RPBE + harmonic transition-state theory on rescaled rev-vdW-DF2 geometries and vibrations predicts that inward diffusion of S at the Si-terminated PtSi(011) surface (axes b < a < c, 1.3 S atoms/nm², from its most stable site on the surface to that up to 2.37 Å deep) (remark: not checked against measurements; the saddle leads to a state with a displaced host atom) has a log₁₀(k/s⁻¹) at 200 °C of -31.1, a log₁₀(k/s⁻¹) at 300 °C of -23.6 and a log₁₀(k/s⁻¹) at 400 °C of -18.3.